DFT results

When interstitial Ca diffusion in La$_{2}$O$_{3}$ (hexagonal, doubly positive) is calculated with r2SCAN (remark: this method missed its lab check), the migration barrier (within the (0 0 1) plane) is 1.44 eV.
When Li migration by the vacancy mechanism in LiI (rock-salt, charge -1) is calculated with HSE06, the migration barrier (one hop, over the shortest distance, 4.26 Å) is 0.21 eV.